crystal	space group	case	theory	remark	result
RuAl(110) (clean surface)	-	surface Ru atom (bonded to 6 Al and 4 Ru, and to Cl of the adsorbate; 0.1 Å above the adsorbate-free surface's top heavy atom; one of 2 alike) beside reacted SiH2Cl2 (split into ClSi (on Ru), 2 × H (on Ru) and Cl (on Al and Ru)), coverage 1.00 per nm²	r²SCAN on r²SCAN+rVV10 geometries	other products may be lower	ground-state q_Bader(Ru) -1.55 e; Bader charge on Ru in the core-hole state, including the charge of the hole -1.41 e
ZrW2	Fd-3m	r2SCAN structure	r2SCAN meta-GGA	-	ballistic conductance per unit area across the (001) plane 0.468 ×10¹⁵ S/m²; ballistic conductance per unit area across the (110) plane 0.477 ×10¹⁵ S/m²; ballistic conductance per unit area across the (111) plane 0.475 ×10¹⁵ S/m²
gas-phase ligand-exchange reaction InCl3 + AlI3 → InCl2I + AlClI2	-	-	PBE0-D3(BJ)//ωB97X-D3(BJ)	not checked against measurements	ΔH_rxn at 298 K -39.0 kJ/mol
SiO2(0001) (α-quartz, 9.7 geminal SiOH/nm²)	-	etch step (*O)SiF3 + H2S(g) → *OH + SiF3(SH)(g) (H2S breaking the last Si-O back bond; once the site has reacted with 1 HF), 1.44 nm² cell	HSE06-D3(BJ)//r²SCAN+rVV10 with a ωB97M-V cluster correction	not checked against measurements	adsorption energy E_ads before reaction (negative = exothermic) -0.44 eV; overall reaction energy (isolated reactants to isolated products) 0.72 eV; E(adsorbed products) − E(separated reactants) 0.32 eV; E_des of the gaseous product 0.40 eV
the reaction CCCO* → C2* + CO* on Ru(10-15)	-	-	rev-vdW-DF2	this method missed its lab check	Ea from the adsorbed reactant 0.24 eV
B_i in amorphous Ta50Si20N30	-	relaxed from the largest voids, mean over sites	PBEsol on r²SCAN geometries	not checked against measurements; a learned potential made the glass; the glass settled further at some sites	formation energy in the B-rich limit (bulk B reference) 0.29 eV
BPSG with an atomic ratio B:P:Si = 3:2:14 (modeled as Si28B6P4O75)	-	reaction P=O + H2O → P(OH)-OH of one molecule with one P=O bond, at one 1.45 Å bond picked for a low transition state, with the attacked P bonded to 4 O, and the double bond's O to 1 P, at the transition state	r²SCAN+rVV10	the glass is a bond-switching model; other bonds change too; the highest of 2 saddles; a higher saddle may lie on the way	distance from the attacked P to the double bond's O 1.58 Å; P–O_mol distance at the attacked P 1.84 angstrom; interatomic distance between the reacting molecule's O and the migrating H 2.09 angstrom; distance from the double bond's O to the transferred H 0.97 Å
CuAl2 (copper dialuminide)	I4/mcm	free-standing wire, 0.8 nm across and running along [110],, 30 atoms per repeat, as Al20Cu10, 300 K, current along the wire	r2SCAN meta-GGA	not checked against measurements	ballistic conductance at E − EF = -0.2 eV 3.20 G₀; ballistic conductance at E − EF = -0.1 eV 4.20 G₀; ballistic conductance at E − EF = +0.1 eV 2.42 G₀; ballistic conductance at E − EF = +0.2 eV 2.27 G₀
polar orthorhombic (space group No. 29) ZrO2 with Ca on 3.12% of cation sites, compensating V_O on 1.56% and uncompensated V_O on 1.56% of O sites	-	stress-free, one quasi-random Zr31CaO62 cell, uniform polarization reversal with oxygen crossing the cation planes, through Pbcm	DFT (PBEsol)	not checked against measurements	energy barrier for polarization reversal 130.4 meV per formula unit; E_reversed − E_initial (dopants fixed in place) 7.3 meV per formula unit; spontaneous polarisation along c, taken as half the switched charge 65.2 μC/cm2
Rh3Te2	Cmcm	r2SCAN structure, axes a < c < b	LAK	-	a-axis ρ₀λ figure of merit in the constant-mean-free-path approximation 10.1 ×10⁻¹⁶ Ω m²; ρ₀λ product along b (constant mean free path approximation) 22.2 ×10⁻¹⁶ Ω m²; resistivity–mean free path product for transport along c, constant-λ approximation 22.8 ×10⁻¹⁶ Ω m²; ratio λ/⟨σ⟩ of mean free path to direction-averaged conductivity (constant λ) 16.0 ×10⁻¹⁶ Ω m²
surface reaction HCO(a) → CH(a) + O(a) on the N termination of ε-TaN(10-11)	-	-	r²SCAN+rVV10//rev-vdW-DF2	not checked against measurements	reaction energy with each species adsorbed separately -1.52 eV
Zr4CuP	P4/mcc	-	r2SCAN meta-GGA	-	cell length a 6.499 angstrom; c-axis length 5.357 angstrom
Σ11 (113)[1-10] symmetric tilt grain boundary of CaF2-structured CoSi2 with substitutional Ta on Si sites	-	1.07 solute atoms per nm²	DFT (PBEsol)	not checked against measurements	E_seg (best site, relative to the matching site in bulk CoSi2, negative if bound) -0.52 eV
TiCl* on Si-terminated TiSi(210) (cell axes b < c < a)	-	-	rev-vdW-DF2	-	q_Bader(ads) 0.30 e; Δφ on adsorption at 0.97 nm² per adsorbate -0.24 eV; highest harmonic wavenumber of the adsorbate 325 cm^-1
Sn(NMe2)4 adsorbed on bare InP(110)	-	coverage 0.68 per nm², intact	rev-vdW-DF2//r²SCAN+rVV10	the same calculation in r2SCAN+rVV10 missed its lab check; partly dissociated, with a bond stretched by over 18%; at best metastable, as a reacted form is lower in r2SCAN+rVV10	ΔE_ads (negative means binding) -1.92 eV
(2×2)-O_fcc/Ir(111) at θ_O = 0.25	-	Si atom (in C3H9Si; bonded to 3 C, and to O of the surface) of reacted SiMe3Cl (split into C3H9Si (on O) and Cl (on Ir)), coverage 0.98 per nm²	r²SCAN on r²SCAN+rVV10 geometries	other products may be lower	ground-state q_Bader(Si) 2.87 e; Bader charge on Si in the core-hole state, including the charge of the hole 2.16 e; number of electrons gained by the adsorbate on core-hole formation from Bader analysis, which overestimates the charge transfer 0.46
AlCp adsorbed on Al/Ni-terminated NiAl(110)	-	-	rev-vdW-DF2	this method missed its lab check	formation energy (against AlCp(g)) -2.35 eV; formation energy (reference species: Al(s), CH4(g), H2(g)) 4.37 eV
gas-phase dissociation AuMe3⁻ → AuMe2 + CH3⁻	-	-	ωB97M-V//ωB97X-D3(BJ)	not checked against measurements	dissociation energy D_0 2.96 eV
Si(001)–SiO2 interface model 3	-	Si atom (bonded to 1 F at 1.58 Å and 3 O at 1.60 to 1.62 Å; bonded to the added F; 3.6 Å into the amorphous SiO2 from the interface) at a Si dangling bond (backed by three O) with added F (charge 0; 3.9 Å into the amorphous SiO2 from the interface) in a stack	r²SCAN ΔSCF on HSE06 geometries	atoms' shifts narrowly missed their lab check; one small model of the interface; the frozen core made Si's shifts 12% too large in test molecules; includes this model's interface dipole	BE(Si 2p) − mean BE(Si 2p inside defect-free Si) 4.64 eV
pre-reactive complex in the gas-phase reaction of MoCl5 with Si(OCH3)(OSiH3)3 to give Mo(CH3O)Cl4 and SiCl(OSiH3)3	-	doublet; second reactant: a molecular model of a methoxy group; surface modeled: silica	ωB97M-V//ωB97X-D3(BJ)	not checked against measurements	ΔH_298 with respect to the isolated reactants -66.1 kJ/mol
bare Mo(110)	-	surface Mo atom (bonded to 10 Mo, and to O of the adsorbate; 0.1 Å above the adsorbate-free surface's top heavy atom; one of 3 alike) beside intact adsorbed acetic acid, coverage 0.89 per nm²	PBEsol ΔSCF on r²SCAN+rVV10 geometries	-	Mo 3d5/2 core-level binding energy relative to EF (calibrated against one experimental peak) 227.84 eV; Mo 3d5/2 core-level shift with respect to the substrate line -0.05 eV
O vacancy with added 2 H near the interface of amorphous Al2O3 on β-Ga2O3(-201)	-	1.1 Å into the β-Ga2O3 from interface 1	r2SCAN meta-GGA	one site in one model; the passivant doesn't stay bonded at the defect; includes a wider rearrangement of the stack; not checked against measurements	passivation reaction energy (negative if exothermic) exchanging atoms with H2 molecules (Fermi level at mid-gap of β-Ga2O3) -1.36 eV
the reaction CH3OH* → CH2OH* + H* on Rh(111) precovered with 6.0 Cl per nm²	-	1.01 nm² cell	rev-vdW-DF2	not checked against measurements	reaction energy with each species adsorbed separately 0.17 eV
aqueous cleavage of the Si-O bond of Si(OH)-O at a bridgehead of the cage Si(OSiH2O)3SiH (a cluster model of SiO2) by HF with H3O⁺	-	3 further explicit waters, etchant at 1 mol/L, its parts already together, associative path	LC-ωPBE-D3(BJ)/SMD//B3LYP-D4	this method missed its lab check	maximum Gibbs energy rise from the reactants or any minimum to a later transition state at 25 °C 73.8 kJ/mol; common logarithm of the transition-state theory (TST) rate per bond per second with 1 molar pre-associated etchant at 25 °C -0.1